First-principles data

MS0 gives La4Si3 [I-43d, no. 220] (remark: doubtful: the average over energy may be far from the value at the Fermi level itself, and can even change the other way) a near-Fermi-level density of states (DOS, window half-width ≈ 0.4 eV) of 0.400 states/eV per atom.
r2SCAN meta-GGA predicts that LaW8C9 [R3m, no. 160] (two solute atoms far from each other) has an a-axis length of 8.982 Å, a c of 17.22 Å and a shortest La–La distance of 5.186 Å.
GGA-PBEsol predicts that Mo at the Nb position (MoNb) (site 2 of 2) in NbIr [Pmma, no. 51] (substitution level 1/12) has a near-Fermi-level density of states (DOS, window half-width ≈ 0.4 eV) of 0.817 states/eV per atom.
HSE06 hybrid DFT predicts that Ta substituting for Sc in Sc4IrZn3 [P4/mmm] (1 in 16) (remark: doubtful: it includes the strain energy of another functional's geometry) has a substitutional energy of 1.16 eV.
GGA-PBEsol gives Fe at the Zr position (FeZr) in reidite (ZrSiO4) [I41/a, no. 88] (substitution level 1/8) (remark: doubtful: the moment doesn't fit the electron count, so bands are partly filled on this k-mesh) a total spin moment ms of the cell of 4.216 Bohr magnetons and a largest atomic spin magnetic moment of 3.604 Bohr magnetons.
SCAN gives a neutral Ta monovacancy (VTa) (6-fold site) in Ta3Si2 [P4/mbm, no. 127] (supercell of 30 atoms, under silicon-rich conditions) (remark: doubtful: it includes the strain energy of another functional's geometry) an E_form of 1.04 eV.
GGA-PBEsol gives Pt at the Cu position (PtCu) in Rh2CuAl [Fm-3m, no. 225] (substitution level 1/8) a substitutional energy of 0.47 eV.
r2SCAN meta-GGA gives S substituting for P (8-fold site) in NiZrP2 [P4/nmm] (1 in 16) a substitutional energy of 0.09 eV.